Simulation summary

## In2AsP (I-42d), P vacancy
DD-RSH-CAM results
remark: further charges may be stable
(+3/+1) thermodynamic transition level above the valence band edge: 0.05 eV
(+3/+1) thermodynamic transition level below the conduction band edge: 0.92 eV
(+1/-1) thermodynamic transition level above the valence band edge: 0.83 eV
(+1/-1) thermodynamic transition level below the conduction band edge: 0.14 eV

## monoclinic Nb2SrO6 (P21/c), Mn_Nb, 4e (0.01, 0.53, 0.14)
r²SCAN with HSE06 band edges results
(-1/-2) thermodynamic transition level above the valence band edge: 3.28 eV
(-1/-2) thermodynamic transition level below the conduction band edge: 1.25 eV

## rhombohedral BiSiSe3 (R-3), H_i
DD-RSH-CAM results
(+1/-1) thermodynamic transition level above the valence band edge: 0.69 eV
(+1/-1) thermodynamic transition level below the conduction band edge: 0.70 eV

## tetragonal NbCu2AgSe4 (P-42m), Mg_Cu
DD-RSH-CAM results
remark: further charges may be stable
(0/-1) thermodynamic transition level above the valence band edge: 2.09 eV
(0/-1) thermodynamic transition level below the conduction band edge: 0.38 eV

## orthorhombic MgCa3O4 (Cmmm), vanadium dopant on a magnesium site
r²SCAN with HSE06 band edges results
remark: Its formation energy is below zero at every Fermi level, so either the crystal takes up this defect in bulk, or a competing phase that would limit it isn't listed
(+3/+2) thermodynamic transition level above the valence band edge: 1.43 eV
(+3/+2) thermodynamic transition level below the conduction band edge: 4.18 eV
(+2/+1) thermodynamic transition level above the valence band edge: 2.28 eV
(+2/+1) thermodynamic transition level below the conduction band edge: 3.33 eV
(+1/0) thermodynamic transition level above the valence band edge: 3.20 eV
(+1/0) thermodynamic transition level below the conduction band edge: 2.41 eV

## tetragonal scheelite BiVO4 (I41/a), interstitial V
DD-RSH-CAM results
(+2/0) thermodynamic transition level above the valence band edge: 2.06 eV
(+2/0) thermodynamic transition level below the conduction band edge: 1.85 eV

## LiNbO3-type TiMgO3 (R3c), Ti_i
r²SCAN with HSE06 band edges results
remark: further charges may be stable
(+4/+3) thermodynamic transition level above the valence band edge: 3.45 eV
(+4/+3) thermodynamic transition level below the conduction band edge: 1.66 eV

## IrAs3 (Im-3), N on As's site
HSE06 results
(-1/-2) thermodynamic transition level above the valence band edge: 0.27 eV
(-1/-2) thermodynamic transition level below the conduction band edge: 0.49 eV

## monoclinic Na3BP2 (P21/c), B_i
r²SCAN with HSE06 band edges results
remark: further charges may be stable
(+3/+2) thermodynamic transition level above the valence band edge: 0.04 eV
(+3/+2) thermodynamic transition level below the conduction band edge: 2.57 eV
(+2/+1) thermodynamic transition level above the valence band edge: 0.17 eV
(+2/+1) thermodynamic transition level below the conduction band edge: 2.44 eV
(0/-1) thermodynamic transition level above the valence band edge: 1.34 eV
(0/-1) thermodynamic transition level below the conduction band edge: 1.27 eV

## orthorhombic Ir2S3 (Pbcn), P_S, crystallographic site 4c, frac. coords. [0, 0.55, 0.25]
HSE06 results
(0/-1) thermodynamic transition level above the valence band edge: 0.04 eV
(0/-1) thermodynamic transition level below the conduction band edge: 1.74 eV

## tetragonal GaInN2 (I-42d), N_i
r²SCAN with HSE06 band edges results
remark: further charges may be stable
(+3/+2) thermodynamic transition level above the valence band edge: 0.16 eV

## zinc-blende GeSi (F-43m), interstitial Mn
HSE06 results
(+2/+1) thermodynamic transition level above the valence band edge: 0.37 eV
(+2/+1) thermodynamic transition level below the conduction band edge: 0.73 eV
(+1/0) thermodynamic transition level above the valence band edge: 0.96 eV
(+1/0) thermodynamic transition level below the conduction band edge: 0.14 eV